Computed values

With HSE06, we obtain for Ga$_{4}$ZnCdO$_{8}$ (R3m) (in the unit cell of CdZnIn$_{4}$O$_{8}$) a theoretical direct gap E$_{g}$,dir of 1.867 eV.